1. [Pd(CH2N5)(OH)(H2O)2] dissolved in water, square planar, singlet, ligand bound by 1 ring N; ligand, in any protonation state: 5-aminotetrazolate: B3LYP-D4/C-PCM with no outer waters bond length from Pd to the ligand's ring N 1.992 Å, bond length from Pd to hydroxide 1.979 Å, shortest bond length from Pd to water 2.100 Å, longest bond length from Pd to water 2.107 Å